Calculations on CsCl-type TaW with PET-OMat-S (machine-learned potential) yield an energy of mixing from W and Ta in the Im-3m structure of -90.03 meV/atom.